DFT results

Calculations on Fe in an interstitial position (Fe$_\text{i}$) in beta-Si$_{3}$N$_{4}$ (net spin 3 μB at charge -1 and 2 μB at charge -2, in a metastable form at charge -1) with HISS yield a ΔQ (-1/-2) of 6.58 amu^½ Å and a maximum atomic displacement between charge states -1 and -2 of 0.81 Å. With DD-r2SCAN, we obtain for Au in an interstitial position (Au$_\text{i}$) in monoclinic HfO$_{2}$ (net spin 0 μB at charge +1 and 1 μB at charge 0) (remark: one charge is never the lowest (negative U)) a ΔQ (+1/0) of 2.89 amu^½ Å and a maximum atomic displacement between charge states +1 and 0 of 0.22 Å. Calculations on Sn on Ga's site next to a vacancy of Ga in wurtzite GaN (space group P63mc) (net spin 1 μB at charge -1 and 0 μB at charge -2) with DD-r2SCAN yield a ΔQ (-1/-2) of 1.66 amu^½ Å and a maximum atomic displacement between charge states -1 and -2 of 0.11 Å. Calculations on a defect pair of an O vacancy and antisite Ga on the Zn sublattice (V$_\text{O}$–Ga$_\text{Zn}$) in monoclinic Ga1 In1 O4 Zn1 (space group #10) (with its cations ordered, on the O site with 3 In + 1 Zn neighbours at a mean 2.12 Å, net spin 1 μB at charge +2 and 0 μB at charge +1, in a metastable form at charge +1) with HISS (remark: one charge is never the lowest (negative U); the pair isn't bound at some charges) yield a ΔQ (+2/+1) of 7.75 amu^½ Å and a maximum atomic displacement between charge states +2 and +1 of 0.86 Å. With HISS, we obtain for a defect pair of a C vacancy and Ti at the Si position (V$_\text{C}$–Ti$_\text{Si}$) in 4H-SiC (on the hexagonal site of C and the quasi-cubic site of Si, net spin 1 μB at charge -1 and 0 μB at charge -2) a ΔQ (-1/-2) of 1.13 amu^½ Å and a maximum atomic displacement between charge states -1 and -2 of 0.10 Å. With HISS, we obtain for a defect pair of H in an interstitial position and B at the Si position (H$_\text{i}$–B$_\text{Si}$) in alpha-quartz SiO$_{2}$ (space group #154) (net spin 1 μB at charge +1 and 0 μB at charge 0) a ΔQ (+1/0) of 4.71 amu^½ Å and a maximum atomic displacement between charge states +1 and 0 of 0.67 Å. Calculations on Cl in an interstitial position (Cl$_\text{i}$) in diamond cubic Si (net spin 0 μB at charge +1 and 1 μB at charge 0) with HSE06 (remark: depends on the cell's size) yield a ΔQ (+1/0) of 0.58 amu^½ Å and a maximum atomic displacement between charge states +1 and 0 of 0.05 Å. With HSE06, we obtain for S at the O position (S$_\text{O}$) in α-Al$_{2}$O$_{3}$ (space group #167) (net spin 0 μB at charge +2 and 1 μB at charge +1) (remark: one charge is never the lowest (negative U)) a ΔQ (+2/+1) of 3.95 amu^½ Å and a maximum atomic displacement between charge states +2 and +1 of 0.63 Å. With r²SCAN, we obtain for Te on O's site in monoclinic ZrO2 (space group P21/c) (on the O site with 4 Zr neighbours at a mean 2.21 Å, net spin 1 μB at charge +5 and 0 μB at charge +4, in a metastable form at charge +5) (remark: it has rearranged away from the named sites; one charge is never the lowest (negative U); an unsure charge correction) a ΔQ (+5/+4) of 2.90 amu^½ Å and a maximum atomic displacement between charge states +5 and +4 of 0.18 Å.